Simulation summary

Experimentally, bulk RhNb (L1_0, P4/mmm) has a band gap of 0 eV (a metal, no gap). We ran HSE12s+SOC on a (101)-oriented RhNb surface in P4/mmm, No. 123 (slab thickness = 9.1 Å) and found that its computed band gap is 0.0 eV.

We ran LDA+U on CuIn2Cl2Br2 in I4/mmm, No. 139 and found that its computed band gap is 0.0 eV.

We ran HSEsol on a (11-20)-oriented SrGeF6 surface in R-3m, No. 166 (slab thickness = 7.1 Å) and found that its computed band gap is 8.4 eV.

We ran evGW@r2SCAN on K2Na2PdPtAs4 in C2/m and found that its computed band gap is 0.7 eV.

We ran HSE12s on Al3AuPt2Zr3 in P-62m, No. 189 and found that its computed band gap is 0.0 eV.

When a (100)-oriented SrTe3 surface in P-42_1m, No. 113 (slab thickness = 15.5 Å) is calculated with HISS, the computed band gap is 1.7 eV.

When SnCdPb2Te4 in P4mm, No. 99 is calculated with GGA-PBEsol, the computed band gap is 0.0 eV.

We ran vdW-DF-cx on Ag4Ti in I4/m, No. 87 and found that its computed band gap is 0.0 eV.